[transition-state theory on r2SCAN+rVV10 (no better than guessing on published processes)] MoO3 (amorphous, OH: 4.1 nm⁻², Mo native oxide model) vs SiO2 (amorphous, OH: 4.1 nm⁻²), initial uptake of bis(cyclopentadienyl)dihydridomolybdenum with no inhibitor, precursor pressure of 10 Pa (remark: this method missed its lab check on sticking probabilities; first steps on ideal surfaces, not a film's selectivity; one patch of a glass that a learned potential made; the limits are for a further step that takes 1 s or no time; the slab has a lower form; this approach missed its lab check on selectivity; uptake on SiO2 may be too high; uptake on oxidised Mo is rough): lower limit of log10 of the uptake rate on oxidised Mo over that on SiO2 (250 °C) = -7.0, lower limit of log10 of the uptake rate on oxidised Mo over that on SiO2 (350 °C) = -6.3